Li2TaNbO6 in R3, V_Ta^{×}, 40-site supercell by PBE => avg. 1NN radial relaxation around the defect (+ outward, − inward) 0.305 Å, maximum host-atom displacement 0.682 Å
ScAlN2 in R-3m, Al_Sc^{×}, 28-site supercell by PBEsol => avg. 1NN radial relaxation around the defect (+ outward, − inward) -0.078 Å, maximum host-atom displacement 0.081 Å
Pd2BiSb in P-6m2, V_Sb^{×}, 32-site supercell by PBE => avg. 1NN radial relaxation around the defect (+ outward, − inward) 0.146 Å, maximum host-atom displacement 0.173 Å
YSc2AlN4 in R3m, V_Sc^{×} (site 2 of 2), 32-site supercell by PBEsol => avg. 1NN radial relaxation around the defect (+ outward, − inward) 0.112 Å, maximum host-atom displacement 0.126 Å
In3Ga2AlN6 in P3m1, V_N^{×} (site 2 of 6), 36-site supercell by PBE => avg. 1NN radial relaxation around the defect (+ outward, − inward) -0.077 Å, maximum host-atom displacement 0.159 Å
MgAl2S4 (magnesium thioaluminate) in Fd-3m, V_Mg^{×}, 28-site supercell by r2SCAN => avg. 1NN radial relaxation around the defect (+ outward, − inward) 0.067 Å, maximum host-atom displacement 0.096 Å
Pt3PdSi4 in Pm, neutral Pt vacancy (site 1 of 3), 32-atom cell by PBEsol => avg. 1NN radial relaxation around the defect (+ outward, − inward) -0.096 Å, maximum host-atom displacement 0.224 Å
Zr4Al2CO in P-3m1, neutral Al vacancy, 32-atom cell by PBEsol => avg. 1NN radial relaxation around the defect (+ outward, − inward) -0.006 Å, maximum host-atom displacement 0.100 Å
Zr3Ta3Al2C4 in P-3m1, neutral Zr vacancy (6-fold site), 36-atom cell by r2SCAN => avg. 1NN radial relaxation around the defect (+ outward, − inward) 0.075 Å, maximum host-atom displacement 0.094 Å
rhombohedral potassium niobium oxide, V_K^{×}, 35-site supercell by PBE => avg. 1NN radial relaxation around the defect (+ outward, − inward) 0.024 Å, maximum host-atom displacement 0.043 Å
TaNbW2Se8 in Pmm2, neutral Nb-on-W antisite (site 2 of 2), 24-atom cell by rev-vdW-DF2 => avg. 1NN radial relaxation around the defect (+ outward, − inward) 0.030 Å, maximum host-atom displacement 0.030 Å
SnSi2 in Cm, V_Sn^{×}, 30-site supercell by PBE => avg. 1NN radial relaxation around the defect (+ outward, − inward) -0.385 Å, maximum host-atom displacement 0.680 Å
Zn2SeTe in R3m, Te_Se^{×}, 28-site supercell by r2SCAN => avg. 1NN radial relaxation around the defect (+ outward, − inward) 0.134 Å, maximum host-atom displacement 0.151 Å
Al2SeS in P-6m2, V_S^{×}, biaxial ε_∥ = +1.5%, (0001) plane in the ordered lattice's basis, cell size 32 atoms by PBE+D3(BJ) => avg. 1NN radial relaxation around the defect (+ outward, − inward) -0.146 Å, maximum host-atom displacement 0.146 Å
Sb6SeTe8 in P1, V_Sb^{×} (site 6 of 6), 30-site supercell by PBE => avg. 1NN radial relaxation around the defect (+ outward, − inward) 0.018 Å, maximum host-atom displacement 0.194 Å
Ni2CuAl3 in Cmmm, neutral Cu-on-Ni antisite, 24-atom cell by PBEsol => avg. 1NN radial relaxation around the defect (+ outward, − inward) 0.035 Å, maximum host-atom displacement 0.038 Å